{"formula": "orthorhombic Mn₅FeGeGa", "sg": "Amm2", "xc": "SevenNet-0 (machine-learned potential)", "E_f [eV per atom]": -0.06}
{"formula": "orthorhombic WNb₂Ge₆", "sg": "C222", "xc": "PET-OMAD-S (machine-learned potential)", "shear modulus (VRH average) [GPa]": 105.8, "VRH Young's modulus [GPa]": 259.5, "highest phonon frequency at q = 0 for the cell used in the calculation [cm⁻¹]": 261.5, "Poisson's ratio (Voigt–Reuss–Hill average)": 0.227, "longitudinal sound speed in the polycrystalline material [km/s]": 5.590, "vt (polycrystal) [km/s]": 3.323}
{"formula": "monoclinic HgZn₂MgSe₂Te₂", "sg": "Pm", "xc": "MACE-MPA-0 (machine-learned potential)", "vt (polycrystal) [km/s]": 1.780, "elastic-constant Debye temperature TD [K]": 192.1}
{"formula": "cubic CdLa₃O₄", "sg": "Pm-3m", "case": "substitutional phosphorus on the oxygen site (P_O) (next to 6 La), x_P = 12.5%", "xc": "r2SCAN", "average DOS within approximately ±0.4 eV of the Fermi level [states/eV per atom]": 0.351}
{"formula": "rhombohedral SnAu₅", "sg": "R32", "case": "substitutional yttrium on the gold site (Y_Au) (next to 10 Au and 2 Sn), sublattice concentration 1/20", "xc": "AM05", "remark": "doubtful", "ΔE_sub [eV]": -2.09}
{"formula": "(110)-oriented cubic LaK₂O₆At surface", "sg": "Fm-3m", "case": "slab thickness = 6.1 Å", "xc": "r2SCAN", "surface energy per unit area [J/m²]": 0.95}
{"formula": "monoclinic Hg₈SeS₃Te₄", "sg": "C2", "xc": "r2SCAN", "E_f [eV per atom]": -0.19}
{"formula": "tetragonal TiSn₂O₄", "sg": "P4₂/mbc", "case": "substitutional hydrogen on the oxygen site (H_O) (next to 1 Sn and 2 Ti), sublattice concentration 1/16", "xc": "PBEsol+DMFT", "remark": "doubtful: the run may have ended in a false, metastable or unconverged electronic or spin state", "maximum PM-phase persistent d-shell moment [μB]": 0.003, "largest instantaneous d-shell magnetic moment [μB]": 1.105}